DFT results

Crystal & Case & Functional & Kinetic energy of the N along the normal (at 50.73 fs) [eV] & Kinetic energy of the N along the normal (at 67.12 fs) [eV] & Kinetic energy of the N along the normal (at 87.45 fs) [eV] \\
\hline
GaN(0001), with H on three in four of the top Ga atoms & recoil ejection of N from the surface, kick along the outward normal to the N atom, which has 4 N-Ga bonds to the surface and lies 2.31 Å below the highest atom, 1.05 nm² cell at 0 K, one trajectory after a recoil of 11.93 eV & r2SCAN molecular dynamics & 0.85 & 0.54 & 0.36 \\